| formula | symmetry | method | remark | energy of mixing from SiO2 and SiSe2 in the I-42d structure [meV/atom] |
|---|---|---|---|---|
| Si2SeO3 | C2, No. 5 | rSCAN | doubtful: it includes the strain energy of another functional's geometry | 90.92 |